DFT results

r2SCAN on r2SCAN+rVV10 geometries predicts that intact adsorbed HfCp(NMe2)3 on dehydrated a-SiO₂ surface carrying free OH groups (1.4 per nm²) alongside strained, exposed Si atoms (θ = 0.69 nm⁻²) (remark: one small patch, and a learned potential made the glass; the surface is metastable, as it has a lower form; partly dissociated, with a bond stretched by over 18%) has an adsorbate-induced VL shift vs. the surface before adsorption of -1.44 eV.